Within PBEsol, AuInSn (R-3m) is found to have an a-axis lattice constant of 4.669 angstrom, a unit-cell parameter c of 22.88 angstrom, a theoretical density of 9.930 g cm⁻³, an average nearest-neighbor distance ⟨d_NN⟩ of 2.831 angstrom and a minimum distance between any two atoms of 2.822 angstrom. Within PBEsol, ordered TiSe₀.₅S₀.₅ (#44) is found to have a density of states N(E) averaged over approximately E_F ± 0.4 eV of 0.335 states/eV per atom. Within PBEsol, the (11-20) surface of millerite (NiS) (R3m) (14.1 Å film) is found to have a workfunction of 5.25 eV. B2 MgLi (110) (film thickness 19.4 Å) was studied in PBE, where its workfunction equals 3.66 eV. Within r2SCAN+rVV10, HfTaTe₄ (#10) is found to have a density of states N(E) averaged over approximately E_F ± 0.2 eV of 0.458 states/eV per atom. Within PBEsol, CoNi₃B₂ (#42) is found to have a density of states N(E) averaged over approximately E_F ± 0.4 eV of 0.781 states/eV per atom, a spin polarization near E_F of -14.93 % and a largest atomic spin magnetic moment of 0.538 Bohr magnetons. An isolated sheet of VCrBr₆ was studied in r2SCAN, where its magnetic moment per atom equals 0.62 Bohr magnetons per atom. AlFe₃Co₂Ni₂ (#107) was studied in revPBE, where its magnetic moment per atom equals 1.55 Bohr magnetons per atom.